The (001) surface of Mg(ClO4)2·2H2O in C2/m (ending in O over Cl) was studied in r²SCAN+rVV10, where its theoretical energy gap at the surface equals 5.96 eV. Mg incorporated on the Al sublattice (MgAl) in AlN in P42/mnm, #136 was studied in r²SCAN with HSE06 band edges (remark: further charges may be stable), where its charge-state transition level (0/1-) referenced to the VBM equals 1.13 eV and its charge-state transition level (0/1-) under the CBM equals 4.07 eV. Experimentally, AlN (P63mc) has a defect level above the valence band of 510 meV (for Mg, acceptor, approximate value, optical and electrical measurements). Experimentally, AlN (wurtzite, P63mc) has a defect level above the valence band of 510 meV (for Mg, acceptor activation energy). Within r²SCAN+rVV10, the Ba6As2PN (011) surface in P21/c, #14 (terminated by a half layer of Ba over BaAs) is found to have a work function φ of 2.39 eV. A neutral vacant In site (VIn) in BaInAlTe4 in P4/nbm, #125 (In-rich) was studied in r²SCAN+rVV10, where its defect formation energy equals 3.35 eV.